Calculated properties

CdHgTe₂ (C2/m) by hybrid DFT (HSE06) => calculated least direct gap 0.92 eV, calculated band gap with spin-orbit coupling 0.46 eV